Simulation summary

As measured, YbTe (Fm-3m) has a zone-centre LO phonon of 145 cm⁻¹ (IR). Calculations on B1 YbTe with optB86b-vdW (remark: the same as without the splitting, since it is a metal in optB86b-vdW) yield a highest zone-centre mode frequency (LO/TO splitting included) of 121 1/cm.

Calculations on AlB2-type MgB2 with revTPSS (remark: the same as without the splitting, since it is a metal in revTPSS) yield a highest zone-centre mode frequency (LO/TO splitting included) of 687 1/cm.

Calculations on palmierite-type V2Ba3O8 with r2SCAN yield a highest zone-centre mode frequency (LO/TO splitting included) of 936 1/cm.

Calculations on Ti2InC (P63/mmc) with r2SCAN, harmonic (remark: the same as without the splitting, since it is a metal in r²SCAN) yield a highest zone-centre mode frequency (LO/TO splitting included) of 632 1/cm.

Calculations on xenotime YPO4 (No. 141) with r2SCAN+D3 yield a highest zone-centre mode frequency (LO/TO splitting included) of 1191 1/cm.

Calculations on wittichenite Cu3BiS3 with r2SCAN yield a highest zone-centre mode frequency (LO/TO splitting included) of 346 1/cm.

Measurements on Ge (Fd-3m) find a zone-centre LO phonon of 301 cm⁻¹ (diamond, 298 K). Calculations on Ge with vdW-DF-cx (remark: the same as without the splitting, since it has no polar mode) yield a highest zone-centre mode frequency (LO/TO splitting included) of 286 1/cm.

Experiment gives KBr (Fm-3m) a zone-centre LO phonon of 163 cm⁻¹ (rock-salt, single crystal, from assignment of second-order Raman spectra). Calculations on B1 KBr with PBE yield a highest zone-centre mode frequency (LO/TO splitting included) of 151 1/cm and a longitudinal-optical (LO) phonon frequency at the Brillouin zone center of 151 1/cm.

In the lab, C (Fd-3m) shows a zone-centre LO phonon of 1332 cm⁻¹ (diamond). Calculations on cubic diamond (C) with rev-vdW-DF2 (remark: the same as without the splitting, since it has no polar mode) yield a highest zone-centre mode frequency (LO/TO splitting included) of 1296 1/cm.

Measurements on SrO (Fm-3m) find a zone-centre LO phonon of 487 cm⁻¹ (cubic). Calculations on rock salt SrO (No. 225) with PBE+D3 yield a highest zone-centre mode frequency (LO/TO splitting included) of 459 1/cm and a longitudinal-optical (LO) phonon frequency at the Brillouin zone center of 459 1/cm.

With PBE0, we obtain for AlV2C MAX phase (No. 194) (remark: the same as without the splitting, since it is a metal in PBE0) a highest zone-centre mode frequency (LO/TO splitting included) of 721 1/cm.

With r2SCAN+D4, we obtain for Ti3Na2O7 (No. 11) a highest zone-centre mode frequency (LO/TO splitting included) of 961 1/cm.